First-principles data

| formula | symmetry | theory | result |
|---|---|---|---|
| RhSbSe3 | Pnma | hybrid DFT (HSE06) | calculated band gap 1.0 eV |
| SnPbTe2 | P4/mmm, #123 | hybrid DFT (HSE06) | calculated least direct gap 0.28 eV; calculated band gap with spin-orbit coupling 0.00 eV |
| FeMnSrP2 | I-4m2, #119 | DFT (r2SCAN) | mean Bader basin volume (Sr) 18.9 Å³; mean Bader basin volume (Mn) 11.8 Å³; mean Bader basin volume (Fe) 12.6 Å³; mean Bader basin volume (P) 24.7 Å³ |
| Fe2BaSe4 | I4/m, #87 | r²SCAN shifted to the HSE06 gap | calculated onset above band gap 0.37 eV; onset of direct absorption at 10 per μm 2.30 eV; direct absorption at 589 nm 0.00 per μm; efficiency of an ideal solar cell 0.5 μm thick by direct absorption 13.9 % |
| DyCsSiS4 | P212121, #19 | r²SCAN+rVV10 | nearest neighbours (Si–S) 2.10 Å; nearest neighbours (Dy–S) 2.76 Å; nearest neighbours (Cs–S) 3.41 Å |
| RbP4N7 | Pnma, #62 | r²SCAN+SOC | valence spin splitting 0.00 meV; valence spin splitting coefficient α 0.00 eV Å; conduction spin splitting 0.00 meV; conduction spin splitting coefficient α 0.00 eV Å |
| PuF5 | I4/m, #87 | r²SCAN+rVV10 | hole mass (in the ab plane) 38 m_e |
| senarmontite (Sb2O3) | - | r²SCAN+rVV10 | electron density of states mass 1.3 m_e; effective density of conduction states at 300 K 3.7e+19 per cm³; distance to the next conduction band 0.00 eV; hole mass 3.9 m_e; hole density of states mass 19 m_e; effective density of valence states at 300 K 2e+21 per cm³ |
| La2Si3O9 | C2/m, #12 | DFT (r2SCAN) | calculated band gap 5.1 eV |
| CuPdSe2 | P-1 | DFT (r2SCAN) | volume 21 Å³/atom |
| Al2NiCl8 | C2/c, #15 | r²SCAN+U+rVV10 | net magnetic moment 0.0 μB/atom |
| Bi2S3 | R-3m | r²SCAN+rVV10 | elastic constant (C11) 95.8 GPa; elastic constant (C12) 28.5 GPa; elastic constant (C13) 18.9 GPa; elastic constant (C33) 35.3 GPa; elastic constant (C44) 17.0 GPa; elastic constant (C14) -8.7 GPa |
| CeAuGeH | P4/nmm | DFT (r2SCAN) | calculated band gap with spin-orbit coupling 0.00 eV |
| AgNd3SiSe7 | P63, #173 | r²SCAN+rVV10 | field gradient Vzz (Ag) 16.0 ×10²¹ V/m²; field gradient's asymmetry (Ag) 0.00; field gradient Vzz (Si) -0.89 ×10²¹ V/m²; field gradient's asymmetry (Si) 0.00 |
| Mn4GeAs3 | Pmm2, #25 | DFT (r2SCAN) | net magnetic moment 1.7 μB/atom |
| CoMgP2O7 | P-1, #2 | r²SCAN+U shifted to the HSE06 gap | refractive index at long wavelengths 1.65; electronic permittivity 2.73; refractive index at 589 nm 1.67; birefringence at long wavelengths 0.035; birefringence at 589 nm 0.037; Abbe number 67 |